First-principles data

| Compound | Space group | Case | Theory | Result | lab value |
|---|---|---|---|---|---|
| AlGe4As | No. 156 | temperature: 300 | Boltzmann equation in PET-MAD, on a structure that the potential relaxed and DFT didn't | off-diagonal fraction κOD/κL at 300 K (phonon Boltzmann transport, MLFF) 0.27 %; 4ph share of the total scattering rate of heat-carrying phonons at 300 K (phonon BTE with an ML potential) 8.6 %; MFP below which phonons contribute 50% of κ_lat at 300 K (ML potential, BTE) 236.1 nm; 300 K lattice thermal conductivity (LTC) along a from the Peierls–Boltzmann equation using a machine-learned potential 38.37 W/m·K; lattice thermal conductivity κb at 300 K from BTE calculations with an ML potential 38.37 W/m·K; c-axis κ_lat at 300 K from Boltzmann transport with a machine-learned force field 29.90 W/m·K | - |
| PtSn2S6 | No. 162 | - | HSE06+D3 | net spin moment 0.00 μ_B/atom | - |
| ScCuAl4(001) surface | No. 123 | - | r²SCAN | surface formation energy 1.54 J m-2 | - |
| SrFeO4 | No. 88 | - | r²SCAN | calculated E_gap 1.54 eV | - |
| ZrV(BO3)2 | No. 148 | - | r²SCAN | K0 160 GPa | - |
| 10H-SiC | No. 156 | - | r²SCAN | ε∞ 6.61; lowest optical phonon frequency at Γ 94 cm^-1; frequency of the highest optical mode at the Γ point (LO–TO splitting included) 978 cm^-1; average frequency ω_avg of the polar lattice vibrations 796 cm^-1 | SiC (phase not stated): electronic permittivity = 6.7 (approximate) |
| orthorhombic BeSiN2 | Pna21 | - | r²SCAN | r2SCAN electron-phonon coupling constant λ at a doping of 0.1 holes per atom 0.60; logarithmic average frequency of the Eliashberg function α²F(ω) from r2SCAN with 0.1 doped holes per atom 51.2 meV; superconducting Tc from an anisotropic r2SCAN calculation at a hole concentration of 0.1 per atom 13.2 K; r2SCAN Tc for p-type doping of 0.1 holes per atom 12.7 K | - |
| ScHfCu4 | No. 123 | - | GGA-PBEsol | phonon contribution to the resistivity at T = 300 K along the best-conducting axis 20.92 μΩ-cm; electrical resistivity anisotropy ratio (max/min) 3.15; phonon-limited electrical resistivity at 77 K from the Ziman formula 4.69 μΩ-cm; temperature coefficient of the phonon-limited resistivity at 300 K 0.356 % per K; Drude transport lifetime τtr at T = 300 K 13.0 fs; ħω_p (PBEsol) 3.73 eV | - |